{"compound": "MnP-type RhSi", "method": "r2SCAN, with faces that a learned potential relaxed and DFT didn't", "E_form of a 5 nm particle from MLFF-relaxed slabs not re-relaxed in DFT [eV/atom]": -0.596}